Calculated properties

We ran HSE06 hybrid DFT on the complex formed by substitutional Mn on the Ga site and a Ga vacancy in α-GaN (charge +2, spin 5/2, about Cs symmetry, nucleus: N with 3 Ga at 1.93 to 1.94 Å, 5.13 Å from the atom with the most spin) (remark: a state with opposed spins is lower; the ground state is unsure) and found that its net p spin on the atom (in its PAW sphere) is 0.549 electrons.
When Al(CH2CHCH2)(C2H5)2 adsorbed on Al-terminated NiAl(100) is calculated with rev-vdW-DF2 (remark: this method missed its lab check; some starts fell apart, so it may be short-lived), the adsorption energy (negative if bound) is -2.78 eV and the formation energy (against Al(s), CH4(g) and H2(g)) is 3.38 eV.
We ran RPBE//rev-vdW-DF2 on Ta(CH3)3Cl2* dissociation into Ta(CH3)3Cl* and Cl* on Si-terminated TaSi2(10-12) with 13.8 preadsorbed H atoms per nm² (simulation cell of 1.53 nm² in the surface plane) (remark: the surface itself rearranges) and found that its energy of the transition state relative to the gas-phase reactant is 1.63 eV.
We ran finite-field PBEsol on those unreacted O-H bonds that were held in place (6 per cell) around the step O-MoCl3(OH)* + H2O → O-MoCl2(OH)2* + HCl (earlier: MoCl5 binds at O-H and loses Cl as HCl, then H2O replaces the grafted group's Cl with OH, releasing HCl) on (101) surface of α-cristobalite SiO2 with 4.9 Q³ silanols/nm² (lateral cell size 1.6 nm²) (remark: not checked against measurements; the product may have lower forms; each bond is taken as a local mode) and found that its summed infrared intensity of their stretches (after the step, field normal to the surface) is 264 km/mol.
We ran harmonic transition-state theory on rev-vdW-DF2 on the reaction Ru(cymene)(chd)* → Ru(chd)* + cymene* on Ru(0001) precovered with 5.0 O per nm² (1.59 nm² cell, chd: 1,3-cyclohexadiene, cymene: p-cymene) (remark: this method missed its lab check on clean surfaces' barriers; any barrier to entering the layer is left out; DFT didn't follow the whole path; may be too fast, as any rise to the separated fragments isn't counted) and found that its log10 of the reaction probability per collision from the gas (300 °C, if the layer doesn't block it) is -1.8.
When the band of the antisymmetric C-H stretch of CH3 bonded to N (the higher in wavenumber of 2 such; 3 modes per cell) at the reacting site after the step S-H* + Hf(NMe2)4 → S-Hf(NMe2)3* + HNMe2 on germanium (100)-(2×1) surface with one SH group and one hydrogen atom per dimer and the groups lined up on one side of the row (lateral cell size 1.3 nm²) is calculated with r²SCAN+rVV10 (remark: the product may have lower forms), the harmonic wavenumber (intensity-weighted mean) is 3084 cm-1, the anharmonic wavenumber (Morse estimate) is 2953 cm-1 and the harmonic wavenumber with D in place of H is 2282 cm-1.
When GeH2Cl2 + AlH3 → GeH3Cl + AlH2Cl (gas-phase ligand exchange) is calculated with ωB97X-D3(BJ), the Ge-Cl distance (reacting bond in the first reactant) is 2.14 Å, the Ge-Cl Mayer bond order (reacting bond in the first reactant) is 1.05, the Hirshfeld charge on the Ge in the first reactant is 0.38 e, the Al-H distance (reacting bond in the second reactant) is 1.59 Å, the Al-H Mayer bond order (reacting bond in the second reactant) is 0.95 and the Hirshfeld charge on the Al in the second reactant is 0.49 e.
We ran RPBE ΔSCF on r²SCAN+rVV10 geometries on a surface Ta atom (bonded to 5 N, and to Cl of the adsorbate; 0.6 Å below the adsorbate-free surface's top heavy atom; one of 4 alike) beside reacted SnCl4 (split into Cl2Sn (on Ta) and 2 × Cl (on Ta)) on uncovered, distorted (100) face of TaN in its cubic phase (coverage = 0.65/nm2) (remark: its lab check passed, but had no case like this; the thin slab distorts; the surface is metastable, as it has a lower form; the slab is probably too thin, so it may be 0.4 eV off; its calibration, in a metal, may not carry over; other products may be lower) and found that its core-level Ta 4f7/2 binding energy (from the Fermi level, calibrated to one measured line) is 23.90 eV.
We ran LC-ωPBE-D3(BJ)/SMD//B3LYP-D4 on the aqueous reaction Si(NHSiH3)(OH)2-NHSiH3 + HF + H3O⁺ (Si–N cleavage, silicon nitride cluster model) (associative mechanism, not the lowest pathway located, 3 additional explicit waters, preformed etchant complex at 1 mol/L) (remark: this method missed its lab check; rough, as a constrained structure stands in for a saddle; ωB97M-V's Si-N barriers are far below those from measured etch rates) and found that its Gibbs energy barrier at 25 °C (largest rise from the reactants or any minimum reached first) is 33.5 kJ/mol.
When (Er + Ta)-doped rutile TiO2 (16-f.u. cell, Ti sites substituted with 1 Er and 1 Ta) (energetically most favorable arrangement found, stress-free monoclinic cell (Cm), referred to ideal rutile axes with a ≤ b) is calculated with PBEsol on r²SCAN+rVV10 geometries (remark: not checked against measurements; the rutile cell can't hold a distortion that may lower it), the mean Born effective charge of Ta along a is 7.42 e, the mean Born effective charge of Ta along b is 7.42 e, the mean Born effective charge of Ta along c is 8.63 e, the mean Born effective charge of O along a is -3.06 e, the mean Born effective charge of O along b is -3.06 e and the mean Born effective charge of O along c is -3.66 e.
When the etch step Cl2(g) → Cl (on 1 S) + Cl (on 1 Zn) (Cl2 breaking its Cl-Cl bond) on bare zinc-blende ZnS(110) (1.22 nm² cell) is calculated with r²SCAN+rVV10 (remark: not checked against measurements), the adsorption energy before reaction (negative if bound) is -0.45 eV and the reaction energy (from the separated reactants to the product) is -0.96 eV.
We ran CCSD(T)//ωB97X-D3(BJ) on the gas-phase ion-pair formation e⁻ + Ir(allyl)(CO)2 → Ir(allyl)(CO)⁻ + CO⁺ + e⁻ (remark: not checked against measurements) and found that its thermochemical threshold energy at 0 K is 15.17 eV.
We ran rev-vdW-DF2 on Zr(cyclo[C(CH2)CHCHCHCH])(MeCp) adsorbed on Al-terminated D023-ZrAl3(110) (remark: this method missed its lab check) and found that its formation energy (against Zr(s), CH4(g) and H2(g)) is 10.32 eV.
When the reaction NH3(g) → NH2* + H* (dissociative adsorption; NH2 goes to the Sc atom and H to the N atom) at two bonded surface atoms (bare Sc and bare N) on clean GaN(10-10) (1.32 nm² cell) is calculated with HSE06-D3(BJ)//r²SCAN+rVV10 (remark: not checked against measurements), the adsorption energy before reaction (negative if bound) is -1.62 eV and the reaction energy (from the separated reactants to the product) is -1.95 eV.
When a Zn atom (bonded to 4 O; 3.14 Å from the defect) at interstitial H (charge -1; as H on metal; nearest metals Ga at 1.5 Å, Ga at 2.6 Å, Ga at 2.8 Å, Ga at 3.1 Å and Zn at 3.1 Å) in amorphous Ga-Zn oxide (Ga:Zn = 2:1) is calculated with r2SCAN meta-GGA (remark: such values missed their lab check; a learned potential made the glass; usually not the lowest form at this charge; includes a lasting rearrangement of the glass; the sign means little, as η is near 1), the quadrupole coupling C_Q of ⁶⁷Zn is -15.8 MHz and the field-gradient asymmetry η is 0.99.
We ran r²SCAN+rVV10 on one N2 molecule in non-crystalline GeO2 (static, min.-energy site, 1 cell, d(center–nearest atom) = 3.13 Å in pristine glass, min. contact d(N···O) = 3.08 Å) (remark: a learned potential made the glass) and found that its Bader charge of the molecule is 0.00 e, its bond length in the molecule is 1.112 Å, its largest displacement of an atom of the glass is 0.05 Å and its strain energy of the glass is 0.01 eV.
We ran HSE06 hybrid DFT on substitutional Be on the Al site in α-Al2O3 (charge 0, spin 1/2, about C1 symmetry, nucleus: O with 3 Al at 1.87 to 2.00 Å, with the most spin) and found that its isotropic ¹⁷O hyperfine coupling a is -51.8 MHz, its axial ¹⁷O hyperfine coupling b (A∥ = a + 2b) is -120 MHz, its quadrupole coupling eQVzz/h of ¹⁷O is -12.8 MHz, its field-gradient asymmetry η is 0.22, its net spin on the atom (in its Voronoi cell) is 0.772 electrons and its net s spin on the atom (in its PAW sphere) is 0.012 electrons.
We ran r²SCAN+rVV10 on the reaction La(OCH3)* + 2 Cl* → La vacancy + LaCl2(OCH3)(g) at a top La atom (originally bonded to 8 Cl) on (10-10) LaCl3 surface (lateral cell area of 1.96 nm²) (remark: not checked against measurements) and found that its desorption energy of the etch product is 4.86 eV.
We ran PBE0-D4//rev-vdW-DF2 on the sublimation 1/2 Cd2(C12H28NP2Se2)2(Me)2(s) → CdC13H31NP2Se2(g) (C12H28NP2Se2 has SMILES CC(C)P(=[Se])(N=P([Se-])(C(C)C)C(C)C)C(C)C) (molecular crystal, sp. gr. P-1, Z(primitive) = 1) (remark: the same calculation in rev-vdW-DF2 missed its lab check on differences between like compounds) and found that its static sublimation energy (no vibrations) is 137.8 kJ/mol and its sublimation enthalpy at 298 K is 133.6 kJ/mol.
When a surface O atom (bonded to 2 Ga, and to Si of the adsorbate; level with the adsorbate-free surface's top heavy atom) beside reacted SiH2I2 (split into SiH2 (on O) and 2 × I (on Ga)) on clean β-Ga2O3(010) surface (coverage = 0.73/nm2) is calculated with r²SCAN ΔSCF on r²SCAN+rVV10 geometries (remark: its lab check passed, but had no case like this; the surface is metastable, as it has a lower form; other products may be lower), the core-level O 1s binding energy (from the vacuum level of the adsorbate-free surface, calibrated to one measured line) is 537.87 eV, the core-level O 1s binding-energy shift (relative to the substrate's own line) is 1.53 eV, the initial-state part of the O 1s shift (relative to the substrate's own line) is 1.34 eV and the final-state (screening) part of the O 1s shift (relative to the substrate's own line) is 0.19 eV.
We ran r²SCAN molecular dynamics on one impact of a neutral 50 eV Ar atom on H-terminated Si(100)-(2×1) (one H per dimer atom) (incident at 55° from the normal, on a line that passes 1.07 Å from H 1.4 Å above the top and 1.85 Å from Si at the top, slab at 0 K) (remark: not checked against measurements; one trajectory, not a mean) and found that its kinetic energy of the reflected Ar is 5.23 eV, its share of its energy that the reflected Ar keeps is 10.5 %, its exit angle of the reflected Ar (from the normal) is 25 degrees, its scattering angle of the reflected Ar (from its incident direction) is 101 degrees, its kinetic energy of the SiH2 ejected from the front is 4.67 eV and its exit angle of the SiH2 ejected from the front (from the normal) is 58 degrees.
When the gas-phase reaction Nb(SiH3)Cl4 → NbCl4 + SiH3 is calculated with ωB97M-V//PBE0-D3(BJ) (remark: not checked against measurements), the Gibbs energy of reaction at 700 K and 1 bar is 20 kJ/mol.
When the gas-phase reaction TiF4 + PH3 → Ti(PH2)F3 + HF is calculated with PW6B95-D3(BJ)//ωB97X-D3(BJ) (remark: the same calculation in ωB97M-V missed its lab check on activation energies), the activation enthalpy at 298 K (from separated reactants, singlet path) is 157.9 kJ/mol.
When a C atom (bonded to 3 H and N; one of 4 alike) of intact adsorbed SiMe2(NMe2)2 on bare hexagonal La2O3(0001) surface (coverage = 0.83/nm2) is calculated with r²SCAN on r²SCAN+rVV10 geometries (remark: a little less sure, as it converged slowly), the Bader charge of C (with the core hole, counting its charge) is -0.77 e and the adsorbate's gain of Bader electrons with the core hole (which overstates the charge transfer) is 0.15.